r2SCAN+rVV10 gives Fm-3m Au(111) on R-3m Bi2Te2S(0001) (remark: this method failed a lab check: work of separation) a work of separation of 0.659 J/m².